Calculated properties

We ran B3LYP-D4/C-PCM on the second transition state in the aqueous cleavage of the Si-O bond of Si(CH3)2(OH)-OH (a cluster model of a low-k organosilicate) by F⁻ (3 further explicit waters, etchant at 1 mol/L, associative path; at this point: Si-O breaks) and found that its Si–O(leaving group) distance is 2.564 Å and its imag. freq. (abs. value) is 95 1/cm.
When the fourth transition state in the aqueous cleavage of the Si-O bond of SiF3-OSi(NH2)3 (a cluster model of silicon oxynitride) by OH⁻ (3 further explicit waters, etchant at 1 mol/L, associative path; at this point: H transfer) is calculated with B3LYP-D4/C-PCM, the Si–O(leaving group) distance is 1.760 Å and the imag. freq. (abs. value) is 793 1/cm.
When the second intermediate in the aqueous cleavage of the Si-O bond of Si(OSi(OH)3)(OH)2-OSi(OH)3 (a cluster model of SiO2) by HF (3 further explicit waters, etchant at 1 mol/L, associative path; at this point: adduct) is calculated with B3LYP-D4/C-PCM, the Si–O(leaving group) distance is 1.962 Å, the new Si–F bond length is 1.685 Å and the angle θ between the newly formed bond and the bond to the leaving group (LG) is 175 degrees.
We ran B3LYP-D4/C-PCM on the second transition state in the aqueous cleavage of the Si-O bond of Si(OH)3-OH by HF2⁻ (1 further explicit water, etchant at 1 mol/L, associative path; at this point: Si-O breaks and H transfer) and found that its Si–O(leaving group) distance is 1.873 Å and its imag. freq. (abs. value) is 109 1/cm.